{"formula": "cesium rubidium lithium bromide CsRbLi₂Br₄", "sg": "Imm2", "xc": "DFT-LDA", "alloy formation enthalpy from the Immm parent compounds RbLiBr₂ and CsLiBr₂ [meV/atom]": 3.221}